Relaxed structures from a DFT study of trisilylamine adsorbed on bare monoclinic HfO2(001)

They can include metastable forms and reference structures, such as a clean host or a free molecule. Learned potentials proposed many of the starting structures, and made any amorphous part.

A slab (H9Hf32NO64Si3), relaxed in r2SCAN+rVV10 with the first 24 atoms held:
109
Lattice="10.179 0 0 0 10.3684 0 0 0 31" pbc="T T F"
O 4.043 3.686 5
O 9.132 3.686 5
O 4.043 8.87 5
O 9.132 8.87 5
O 1.29 1.035 5.263
O 6.38 1.035 5.263
O 1.29 6.219 5.263
O 6.38 6.219 5.263
Hf 2.806 4.949 5.895
Hf 7.896 4.949 5.895
Hf 2.806 10.133 5.895
Hf 7.896 10.133 5.895
Hf 0.106 2.399 6.099
Hf 5.196 2.399 6.099
Hf 0.106 7.583 6.099
Hf 5.196 7.583 6.099
O 1.55 3.67 6.667
O 6.64 3.67 6.667
O 1.55 8.854 6.667
O 6.64 8.854 6.667
O 3.633 1.3 6.998
O 8.723 1.3 6.998
O 3.633 6.484 6.998
O 8.723 6.484 6.998
O 3.929 3.972 7.574
O 9.013 3.963 7.605
O 3.926 9.143 7.588
O 9.011 9.153 7.597
O 0.884 1.583 7.967
O 5.97 1.595 7.973
O 0.881 6.765 7.991
O 5.966 6.783 7.985
Hf 2.474 2.801 8.452
Hf 7.547 2.816 8.482
Hf 2.464 7.995 8.473
Hf 7.55 7.998 8.475
Hf 4.765 0.223 8.808
Hf 9.822 0.254 8.81
Hf 4.741 5.423 8.818
Hf 9.841 5.41 8.832
O 1.192 4.109 9.334
O 6.332 4.198 9.295
O 6.315 9.334 9.32
O 1.206 9.351 9.294
O 3.215 1.306 9.701
O 8.287 1.319 9.711
O 3.187 6.495 9.736
O 8.293 6.506 9.739
O 3.595 3.858 10.126
O 8.691 3.878 10.238
O 3.565 9.023 10.193
O 8.666 9.056 10.217
O 5.593 1.022 10.599
O 0.5 1.071 10.627
O 0.465 6.183 10.665
O 5.55 6.214 10.661
Hf 2.041 4.892 11.126
Hf 7.149 4.982 11.124
Hf 2.038 10.125 11.081
Hf 7.139 10.162 11.135
Hf 4.368 2.41 11.4
Hf 9.489 2.426 11.5
Hf 4.264 7.521 11.497
Hf 9.421 7.569 11.454
O 5.968 3.574 11.894
O 0.763 8.839 11.954
O 5.767 8.896 12.002
O 0.814 3.669 12.135
O 2.879 1.236 12.294
O 8.011 1.284 12.319
O 2.783 6.345 12.366
O 7.862 6.527 12.372
O 3.302 3.789 12.737
O 3.105 9.052 12.867
O 8.161 9.148 12.929
O 8.197 4.032 12.973
O 5.3 1.512 13.2
O 0.201 1.547 13.305
O 5.111 6.726 13.31
O 0.071 6.772 13.288
Hf 1.944 2.475 13.768
Hf 6.641 2.879 13.825
Hf 6.596 7.985 13.784
Hf 4.189 0.067 13.922
Hf 1.501 8.076 13.873
Hf 9.019 0.316 14.035
Hf 3.756 5.402 14.087
Hf 8.872 5.64 14.115
O 5.387 4.191 14.628
O 0.292 9.402 14.716
O 5.573 9.324 14.787
O 2.95 1.196 14.913
O 7.789 1.585 14.924
O 2.006 4.285 14.869
O 2.738 6.941 14.934
O 7.66 6.794 15.017
H 9.314 3.97 15.184
H 0.229 5.739 15.502
H 0.661 2.622 15.596
Si 0.625 4.185 15.791
N 0.666 4.324 17.483
H 2.274 2.252 17.638
H 8.865 6.074 17.648
H 0.911 6.927 18.059
Si 0.012 5.762 18.234
Si 1.345 3.049 18.469
H 0.284 2.169 19.018
H 2.077 3.674 19.596
H 10.036 5.459 19.677

A slab (H9Hf32NO64Si3), relaxed in r2SCAN+rVV10 with the first 24 atoms held:
109
Lattice="10.179 0 0 0 10.3684 0 0 0 31" pbc="T T F"
O 4.043 3.686 5
O 9.132 3.686 5
O 4.043 8.87 5
O 9.132 8.87 5
O 1.29 1.035 5.263
O 6.38 1.035 5.263
O 1.29 6.219 5.263
O 6.38 6.219 5.263
Hf 2.806 4.949 5.895
Hf 7.896 4.949 5.895
Hf 2.806 10.133 5.895
Hf 7.896 10.133 5.895
Hf 0.106 2.399 6.099
Hf 5.196 2.399 6.099
Hf 0.106 7.583 6.099
Hf 5.196 7.583 6.099
O 1.55 3.67 6.667
O 6.64 3.67 6.667
O 1.55 8.854 6.667
O 6.64 8.854 6.667
O 3.633 1.3 6.998
O 8.723 1.3 6.998
O 3.633 6.484 6.998
O 8.723 6.484 6.998
O 3.935 3.97 7.578
O 9.019 3.969 7.593
O 3.927 9.149 7.593
O 9.013 9.152 7.591
O 0.869 1.609 8
O 5.963 1.601 7.984
O 0.863 6.797 8.004
O 5.957 6.79 7.996
Hf 2.474 2.817 8.46
Hf 7.559 2.812 8.468
Hf 2.468 7.997 8.475
Hf 7.55 8 8.468
Hf 4.753 0.232 8.815
Hf 9.827 0.237 8.819
Hf 4.741 5.417 8.825
Hf 9.835 5.418 8.825
O 1.251 4.204 9.258
O 6.348 4.204 9.272
O 1.233 9.364 9.283
O 6.318 9.353 9.295
O 3.192 1.311 9.729
O 8.284 1.324 9.721
O 3.19 6.501 9.734
O 8.279 6.511 9.738
O 3.614 3.856 10.158
O 8.71 3.866 10.207
O 3.581 9.029 10.219
O 8.667 9.055 10.2
O 5.562 0.999 10.623
O 0.438 0.961 10.672
O 0.43 6.148 10.706
O 5.535 6.17 10.69
Hf 2.048 4.916 11.107
Hf 7.152 4.95 11.104
Hf 2.049 10.14 11.099
Hf 7.129 10.143 11.12
Hf 4.328 2.371 11.441
Hf 9.464 2.401 11.477
Hf 4.29 7.531 11.502
Hf 9.374 7.563 11.46
O 0.976 3.424 11.858
O 5.986 3.535 11.885
O 0.817 8.784 11.938
O 5.854 8.809 11.961
O 7.974 1.249 12.341
O 2.859 1.206 12.357
O 2.834 6.347 12.367
O 7.875 6.432 12.367
O 3.296 3.792 12.817
O 8.317 3.922 12.94
O 8.213 9.101 12.903
O 3.144 9.021 12.962
O 5.283 1.508 13.222
O 10.149 6.906 13.305
O 0.132 1.615 13.371
O 5.118 6.768 13.374
Hf 6.751 2.767 13.772
Hf 1.5 8.041 13.814
Hf 6.629 7.998 13.83
Hf 1.745 2.7 13.888
Hf 4.073 0.182 13.997
Hf 9.053 0.256 14.019
Hf 3.964 5.264 14.01
O 0.794 4.579 14.136
Hf 8.976 5.546 14.09
O 5.566 4.159 14.568
O 0.397 9.397 14.685
O 5.516 9.352 14.744
O 7.786 1.437 14.933
O 2.876 1.375 14.96
O 2.387 6.449 14.952
O 7.725 6.776 14.971
H 2.861 4.141 15.261
H 8.593 3.958 15.605
Si 1.451 5.079 15.651
H 0.046 5.842 15.894
N 0.895 3.182 16.143
Si 9.466 3.397 16.743
H 1.963 5.289 17.037
H 8.812 2.156 17.196
H 3.282 2.84 17.316
H 1.715 0.944 17.386
Si 1.87 2.414 17.407
H 9.374 4.436 17.793
H 1.325 2.885 18.716

A slab (H9Hf32NO64Si3), relaxed in r2SCAN+rVV10 with the first 24 atoms held:
109
Lattice="10.179 0 0 0 10.3684 0 0 0 31" pbc="T T F"
O 4.043 3.686 5
O 9.132 3.686 5
O 4.043 8.87 5
O 9.132 8.87 5
O 1.29 1.035 5.263
O 6.38 1.035 5.263
O 1.29 6.219 5.263
O 6.38 6.219 5.263
Hf 2.806 4.949 5.895
Hf 7.896 4.949 5.895
Hf 2.806 10.133 5.895
Hf 7.896 10.133 5.895
Hf 0.106 2.399 6.099
Hf 5.196 2.399 6.099
Hf 0.106 7.583 6.099
Hf 5.196 7.583 6.099
O 1.55 3.67 6.667
O 6.64 3.67 6.667
O 1.55 8.854 6.667
O 6.64 8.854 6.667
O 3.633 1.3 6.998
O 8.723 1.3 6.998
O 3.633 6.484 6.998
O 8.723 6.484 6.998
O 3.929 3.967 7.587
O 9.01 3.966 7.597
O 9.011 9.149 7.599
O 3.928 9.151 7.594
O 0.872 1.602 7.991
O 5.966 1.598 7.982
O 0.874 6.784 7.987
O 5.967 6.781 7.978
Hf 2.466 2.818 8.465
Hf 7.545 2.82 8.479
Hf 2.467 7.996 8.467
Hf 7.548 7.999 8.478
Hf 4.746 0.242 8.82
Hf 9.833 0.237 8.816
Hf 4.748 5.422 8.816
Hf 9.828 5.425 8.814
O 1.222 4.176 9.287
O 6.316 4.177 9.305
O 1.229 9.361 9.281
O 6.32 9.361 9.304
O 3.202 1.331 9.72
O 8.288 1.322 9.732
O 3.202 6.505 9.72
O 8.284 6.503 9.726
O 3.578 3.868 10.19
O 8.668 3.862 10.216
O 8.685 9.046 10.223
O 3.592 9.055 10.208
O 5.568 1.033 10.638
O 0.455 6.178 10.649
O 5.577 6.228 10.625
O 0.446 0.982 10.665
Hf 2.032 4.94 11.101
Hf 7.145 4.981 11.129
Hf 2.019 10.098 11.118
Hf 7.141 10.146 11.121
Hf 4.298 2.367 11.454
Hf 9.401 2.37 11.468
Hf 4.351 7.576 11.46
Hf 9.443 7.571 11.485
O 0.821 3.568 11.936
O 0.898 8.687 11.944
O 5.827 3.691 11.967
O 5.912 8.808 11.963
O 2.848 1.174 12.332
O 2.853 6.422 12.327
O 7.884 1.281 12.36
O 7.968 6.444 12.36
O 3.15 3.832 12.887
O 8.227 3.931 12.918
O 8.241 9.127 12.939
O 3.21 9.004 12.956
O 0.083 1.523 13.294
O 5.197 1.545 13.256
O 0.179 6.678 13.298
O 5.269 6.719 13.252
Hf 1.564 2.76 13.825
Hf 6.658 2.819 13.795
Hf 1.802 7.739 13.825
Hf 6.698 8.008 13.854
Hf 3.971 0.228 14.027
Hf 4.121 5.285 13.956
Hf 8.927 0.337 14.11
Hf 9.08 5.427 14.082
O 0.479 9.349 14.466
O 0.362 4.074 14.66
O 5.455 9.342 14.683
O 5.537 4.128 14.759
O 2.706 1.464 14.928
O 2.824 6.358 14.914
O 7.703 1.622 14.963
O 7.798 6.674 14.955
H 7.846 9.347 15.538
H 0.19 6.153 15.916
H 1.949 8.422 15.869
H 9.752 0.358 16.009
Si 0.73 9.507 16.101
H 1.603 0.043 16.871
N 9.826 8.489 17.032
Si 8.206 9.058 17
Si 0.018 6.817 17.251
H 7.255 8.015 17.433
H 7.975 10.333 17.703
H 9.088 6.133 17.951
H 1.305 6.626 17.952

A slab (H9Hf32NO64Si3), relaxed in r2SCAN+rVV10 with the first 24 atoms held:
109
Lattice="10.179 0 0 0 10.3684 0 0 0 31" pbc="T T F"
O 4.043 3.686 5
O 9.132 3.686 5
O 4.043 8.87 5
O 9.132 8.87 5
O 1.29 1.035 5.263
O 6.38 1.035 5.263
O 1.29 6.219 5.263
O 6.38 6.219 5.263
Hf 2.806 4.949 5.895
Hf 7.896 4.949 5.895
Hf 2.806 10.133 5.895
Hf 7.896 10.133 5.895
Hf 0.106 2.399 6.099
Hf 5.196 2.399 6.099
Hf 0.106 7.583 6.099
Hf 5.196 7.583 6.099
O 1.55 3.67 6.667
O 6.64 3.67 6.667
O 1.55 8.854 6.667
O 6.64 8.854 6.667
O 3.633 1.3 6.998
O 8.723 1.3 6.998
O 3.633 6.484 6.998
O 8.723 6.484 6.998
O 3.927 3.969 7.597
O 9.013 3.965 7.598
O 3.925 9.15 7.592
O 9.011 9.15 7.593
O 0.877 1.596 7.984
O 5.966 1.598 7.976
O 0.874 6.783 7.989
O 5.964 6.785 7.984
Hf 2.465 2.813 8.469
Hf 7.549 2.815 8.476
Hf 2.463 8.002 8.472
Hf 7.547 8.004 8.475
Hf 4.745 0.24 8.813
Hf 9.826 0.242 8.813
Hf 4.744 5.429 8.823
Hf 9.835 5.421 8.817
O 1.226 4.171 9.287
O 6.329 4.191 9.291
O 1.214 9.352 9.298
O 6.312 9.357 9.302
O 3.201 1.323 9.722
O 8.285 1.319 9.717
O 3.198 6.514 9.729
O 8.29 6.507 9.732
O 3.594 3.873 10.21
O 8.693 3.866 10.224
O 3.571 9.047 10.204
O 8.665 9.046 10.206
O 0.463 1.006 10.644
O 5.574 1.042 10.612
O 5.564 6.218 10.647
O 0.455 6.177 10.661
Hf 2.027 4.924 11.122
Hf 7.141 4.965 11.115
Hf 2.028 10.122 11.112
Hf 7.136 10.162 11.115
Hf 4.344 2.386 11.456
Hf 9.466 2.401 11.484
Hf 4.293 7.545 11.476
Hf 9.402 7.558 11.464
O 5.934 3.596 11.924
O 0.912 3.519 11.965
O 0.801 8.776 11.963
O 5.811 8.888 11.976
O 2.85 1.231 12.334
O 7.985 1.258 12.337
O 2.859 6.339 12.355
O 7.887 6.463 12.359
O 8.26 3.949 12.946
O 3.133 9.012 12.91
O 8.222 9.105 12.886
O 3.238 3.808 12.978
O 5.291 1.515 13.219
O 0.195 1.494 13.304
O 0.095 6.714 13.283
O 5.195 6.735 13.278
Hf 6.72 2.805 13.81
Hf 6.664 7.995 13.795
Hf 4.154 0.092 13.949
Hf 1.811 2.544 13.85
Hf 1.54 7.976 13.867
Hf 9.059 0.24 14.032
Hf 3.973 5.4 14.064
Hf 8.94 5.53 14.106
O 0.417 4.122 14.503
O 5.601 4.21 14.634
O 0.359 9.342 14.692
O 5.579 9.327 14.764
O 2.933 1.229 14.922
O 7.846 1.515 14.932
O 2.732 6.713 14.941
O 7.752 6.84 14.964
H 3.212 4.096 15.657
H 1.313 2.608 15.9
H 0.099 6.903 15.894
H 8.998 4.749 15.999
Si 0.165 3.728 16.102
H 9.455 2.745 16.757
Si 2.784 4.395 17.098
N 1.117 4.786 17.115
Si 0.53 6.412 17.246
H 3.628 5.514 17.564
H 1.6 7.3 17.748
H 3.11 3.128 17.779
H 9.508 6.482 18.107

A slab (H9Hf32NO64Si3), relaxed in r2SCAN+rVV10 with the first 24 atoms held:
109
Lattice="10.179 0 0 0 10.3684 0 0 0 31" pbc="T T F"
O 4.043 3.686 5
O 9.132 3.686 5
O 4.043 8.87 5
O 9.132 8.87 5
O 1.29 1.035 5.263
O 6.38 1.035 5.263
O 1.29 6.219 5.263
O 6.38 6.219 5.263
Hf 2.806 4.949 5.895
Hf 7.896 4.949 5.895
Hf 2.806 10.133 5.895
Hf 7.896 10.133 5.895
Hf 0.106 2.399 6.099
Hf 5.196 2.399 6.099
Hf 0.106 7.583 6.099
Hf 5.196 7.583 6.099
O 1.55 3.67 6.667
O 6.64 3.67 6.667
O 1.55 8.854 6.667
O 6.64 8.854 6.667
O 3.633 1.3 6.998
O 8.723 1.3 6.998
O 3.633 6.484 6.998
O 8.723 6.484 6.998
O 3.927 3.966 7.594
O 9.022 3.97 7.565
O 9.018 9.147 7.588
O 3.924 9.155 7.601
O 0.87 1.603 7.989
O 5.959 1.601 7.995
O 0.87 6.793 7.989
O 5.959 6.787 7.999
Hf 7.566 2.809 8.45
Hf 2.47 2.807 8.473
Hf 2.459 8.004 8.477
Hf 7.556 8.001 8.473
Hf 4.739 0.242 8.827
Hf 9.849 0.222 8.819
Hf 4.743 5.417 8.823
Hf 9.829 5.42 8.806
O 1.248 4.199 9.267
O 6.312 4.164 9.284
O 1.242 9.363 9.297
O 6.325 9.376 9.286
O 3.184 1.302 9.722
O 8.287 1.309 9.722
O 3.181 6.494 9.74
O 8.274 6.495 9.729
O 8.687 3.852 10.118
O 3.601 3.841 10.214
O 3.587 9.036 10.224
O 8.675 9.034 10.195
O 0.469 0.999 10.642
O 5.536 0.998 10.69
O 0.452 6.189 10.654
O 5.521 6.165 10.675
Hf 7.135 4.929 11.084
Hf 2.063 4.969 11.081
Hf 7.13 10.122 11.106
Hf 2.075 10.176 11.135
Hf 9.406 2.383 11.407
Hf 4.348 2.389 11.531
Hf 9.402 7.546 11.485
Hf 4.304 7.555 11.486
O 0.846 3.577 11.871
O 5.905 8.748 11.913
O 0.794 8.826 11.948
O 5.942 3.593 11.998
O 7.899 1.277 12.335
O 2.863 1.265 12.353
O 2.778 6.449 12.373
O 7.865 6.414 12.352
O 8.338 3.881 12.714
O 3.139 3.961 12.912
O 8.248 9.077 12.871
O 3.166 9.095 12.97
O 0.107 1.583 13.257
O 5.134 6.722 13.339
O 0.038 6.772 13.311
O 5.223 1.584 13.417
Hf 1.539 2.912 13.749
Hf 6.924 2.728 13.792
Hf 6.721 7.896 13.779
Hf 1.495 8.04 13.822
Hf 9.107 0.199 13.996
Hf 4.13 0.135 14.132
Hf 8.946 5.356 14.055
Hf 3.768 5.545 14.088
O 0.406 4.255 14.582
O 5.62 9.29 14.644
O 5.445 4.195 14.655
O 0.379 9.394 14.735
O 7.838 1.349 14.933
O 2.591 1.446 14.87
O 7.785 6.707 14.961
O 2.597 6.829 14.974
H 7.85 3.955 15.063
H 2.795 3.512 15.745
H 4.117 0.537 16.156
Si 3.301 2.047 16.278
Si 5.328 4.263 16.296
H 4.238 5.327 16.371
N 4.83 2.733 16.851
H 6.501 4.764 17.027
H 6.412 0.615 17.307
H 2.433 1.752 17.433
Si 5.761 1.76 17.979
H 6.782 2.643 18.589
H 4.848 1.25 19.031
